Calculated properties

- BaCuSF [P4/nmm], (100) surface, ending in BaCuSF over BaCuSF, from the bulk band edges: r²SCAN ionization potential 3.08 eV